Simulation summary

- SnGeTe2 [P4/mmm], +1% biaxial strain in the (100) plane: PBE energy relative to the unstrained cell 1.853 meV/atom, mean in-plane stress, positive in tension 0.931 GPa
- CuZr [Cm, no. 8], uniaxially strained by +2.4% along [100]: EAM (force field) (remark: doubtful: it relaxed to a cell whose proportions differ from the given one's by over 8%) energy relative to the unstrained cell 4.131 meV/atom, uniaxial stress, positive in tension 2.939 GPa